According to r²SCAN, ZnNi6Sb (P-6m2) has a net transport spin polarization along the majority-spin direction of 0.00 %, a minimum plasma energy ħω_p over all directions of 2.41 eV, a largest principal value of the plasma frequency tensor of 3.51 eV, a resistivity scaling figure of merit ρ_0 × λ of 16.9 10⁻¹⁶ Ω m², a resistivity times electron mean free path along the axis where the product is smallest of 10.1 10⁻¹⁶ Ω m² and a ρ_0λ along the worst transport axis of 25.4 10⁻¹⁶ Ω m².
At the r²SCAN level, the (201) surface plane of L10 AuPd (P4/mmm) shows a surface energy per unit area of 1.40 J/m2.
At the a fit to the RPA's screening (on r2SCAN's bands) level, Sr2SbCl (I41/amd) shows a range-separation parameter of 1.13 Å⁻¹.
According to r2SCAN, with independent particles, Nb2Zr2C3N (R-3m) has a film extinction coefficient at 365 nm of 1.30 and a refractive index n of the film at 365 nm of 3.21.
According to r²SCAN, Ca2Sb2O7 (calcium pyroantimonate) (Imma) has a mass density of 5.16 g cm⁻³, a signed distance to the hull of all other phases (positive above) of -79 meV/atom and a cohesive energy of 4.98 eV atom⁻¹.
According to r2SCANh, LuAuO2 (R-3m) has an atomic volume of 15.6 Å³ per atom.
At the HSE06 level, InSbSe (Pm) shows a theoretical bandgap of 1.36 eV.
At the AMSET without the carriers' screening of phonons (r2SCAN's bands fitted to HSE06's, with spin-orbit coupling) level, Cd2Si2BiAs3 (C2) shows a fraction of electron scattering due to polar phonons in the pure crystal at 300 K of 96 %, an n-type power factor anisotropy at 300 K (AMSET, best-axis peak over worst-axis value at the same doping) of 1.4, an AMSET power factor at 300 K and optimal electron doping along the most favourable axis of 9.4 μW/(cm K²), an electrical conductivity at an electron concentration of 10¹⁹ cm⁻³ and 300 K (AMSET) of 1837 S/cm and an AMSET carrier mobility at an n-type doping level of 10¹⁹ cm⁻³ and T = 300 K of 1147 cm²/Vs.